| Crystal | Symmetry | Theory | Result |
|---|---|---|---|
| Ge in Si(001) under −4% strain exposed to H at Δμ_H = −0.145 eV | - | DFT-r2SCAN | surface energy 0.422 J/m²; clearing potential -1.02 eV; distance to a phase boundary 0.043 eV; segregation energy -0.0171 eV |
| TaMoO10P2 | P4/n | r²SCAN, for its lowest face | surface energy 0.26 J/m²; ionisation energy of the face 6.37 eV |
| Bi in Ge(001) at +2% strain under As at Δμ = −0.32 eV | - | VASP (PBE) | surface energy 0.662 J/m²; clearing potential -0.479 eV; distance to a phase boundary 0.16 eV; segregation energy -1.38 eV |
| Y2Ni2I | P-6m2 | r²SCAN+rVV10, for its lowest face | surface energy 0.59 J/m²; work function 3.78 eV |